tetragonal MgInAlTe4 (space group No. 82) was studied in r2SCAN+rVV10, where its hole eff. mass (ab plane) equals 0.75 m_e and its effective mass of holes in the c direction equals 0.80 m_e.
orthorhombic SrCaGa4O8 (space group No. 44) was studied in DFT-r2SCAN, where its hole effective mass along the b axis equals 14 m_e, its effective mass of holes in the c direction equals 28 m_e and its a-axis hole mass m_h,a equals 39 m_e.
monoclinic In3MoO7 (space group No. 4) was studied in r2SCAN+U, where its hole effective mass along the b axis equals 2.6 m_e, its hole effective mass at 3° from the normal to the ab plane equals 7.6 m_e and its m* of holes at 3° from the a-axis equals 20 m_e.
Gd3BiSn4O14 (space group R-3m) was studied in DFT-r2SCAN, where its hole eff. mass (ab plane) equals 4.5 m_e and its effective mass of holes in the c direction equals 1.3 m_e.
rhombohedral Sr2BiI (space group No. 166) was studied in r2SCAN+rVV10, where its hole eff. mass (ab plane) equals 1.2 m_e and its effective mass of holes in the c direction equals 1.9 m_e.
orthorhombic BaReH9 (space group No. 63) was studied in DFT-r2SCAN, where its hole effective mass along the b axis equals 0.76 m_e, its effective mass of holes in the c direction equals 1.5 m_e and its a-axis hole mass m_h,a equals 1.7 m_e.
PbCl2-type ThS2 (space group No. 62) was studied in DFT-r2SCAN, where its effective mass of holes in the c direction equals 0.48 m_e, its hole effective mass along the b axis equals 0.71 m_e and its a-axis hole mass m_h,a equals 1.2 m_e.
Within DFT-r2SCAN, Y2MgHfO6 (space group P21/c) is found to have a hole effective mass at 2° from the normal to the ab plane of 0.99 m_e, a hole effective mass along the b axis of 5.1 m_e and a m* of holes at 2° from the a-axis of 7.3 m_e.
Within DFT-r2SCAN, tetragonal Sr3Al2O6 (space group No. 139) is found to have a hole eff. mass (ab plane) of 0.77 m_e.
Ca2MgMnSe4 (space group P2/m) was studied in DFT-r2SCAN, where its hole effective mass along the b axis equals 0.56 m_e, its hole eff. mass (10° from [101]) equals 2.9 m_e and its hole eff. mass (10° from [10−1]) equals 7.4 m_e.
Within DFT-r2SCAN, orthorhombic SrCuScSe3 (space group No. 63) is found to have an a-axis hole mass m_h,a of 0.32 m_e, an effective mass of holes in the c direction of 0.98 m_e and a hole effective mass along the b axis of 1.8 m_e.
Within r2SCAN+rVV10, orthorhombic C2H2AgClN2S2 (space group No. 19) is found to have a hole effective mass along the b axis of 1.0 m_e and an a-axis hole mass m_h,a of 3.4 m_e.
monoclinic CsCuGeF6 (space group No. 5) was studied in DFT-r2SCAN, where its hole effective mass along the b axis equals 12 m_e and its a-axis hole mass m_h,a equals 21 m_e.
monoclinic RbSc5Se8 (space group No. 12) was studied in r2SCAN+rVV10, where its hole effective mass at 7° from the c axis equals 2.8 m_e and its hole effective mass perpendicular to that direction equals 0.42 m_e.
Within r2SCAN+rVV10, triclinic H3S2 (space group No. 1) is found to have a hole eff. mass (9° from [111]) of 3.0 m_e, a hole eff. mass (23° from [1−10]) of 3.6 m_e and a hole eff. mass (11° from [11−1]) of 6.7 m_e.
Within r2SCAN+rVV10, triclinic C15H10BrClO3 (space group No. 2) is found to have a hole eff. mass (12° from [1−11]) of 4.8 m_e and a m* of holes at 3° from the a-axis of 7.7 m_e.
Within r2SCAN+rVV10, triclinic C6H2O2N2Cl2 (space group No. 2) is found to have a hole eff. mass (17° from [111]) of 4.1 m_e, a hole eff. mass (13° from [10−1]) of 6.9 m_e and a hole eff. mass (18° from [01−1]) of 18 m_e.
Within r2SCAN+rVV10, orthorhombic Hg3S2I2 (space group No. 74) is found to have an effective mass of holes in the c direction of 2.4 m_e, an a-axis hole mass m_h,a of 3.7 m_e and a hole effective mass along the b axis of 5.7 m_e.
Within DFT-r2SCAN, monoclinic K3Rh2IrSe6 (space group No. 12) is found to have a hole effective mass along the b axis of 0.93 m_e, an a-axis hole mass m_h,a of 0.94 m_e and a hole effective mass m_h* normal to the (001) plane of 2.2 m_e.
monoclinic TlAgMnBr4 (space group No. 11) was studied in r2SCAN+U+rVV10, where its hole effective mass along the b axis equals 0.77 m_e, its hole effective mass at 3° from the c axis equals 5.1 m_e and its hole effective mass at 3° from the normal to the bc plane equals 37 m_e.
orthorhombic Li2SO4 (space group No. 63) was studied in DFT-r2SCAN, where its a-axis hole mass m_h,a equals 1.8 m_e, its effective mass of holes in the c direction equals 2.7 m_e and its hole effective mass along the b axis equals 3.5 m_e.
Within r2SCAN+rVV10, monoclinic NaRhBr4 (space group No. 12) is found to have a hole effective mass along the b axis of 0.68 m_e and a hole eff. mass (24° from [101]) of 1.6 m_e.
orthorhombic BaGdAuTe3 (space group No. 63) was studied in r2SCAN+rVV10, where its a-axis hole mass m_h,a equals 0.19 m_e, its effective mass of holes in the c direction equals 0.82 m_e and its hole effective mass along the b axis equals 0.87 m_e.
monoclinic K3Sm2TbTe6 (space group No. 12) was studied in r2SCAN+rVV10, where its hole effective mass along the b axis equals 0.38 m_e, its a-axis hole mass m_h,a equals 0.38 m_e and its hole effective mass m_h* normal to the (001) plane equals 2.1 m_e.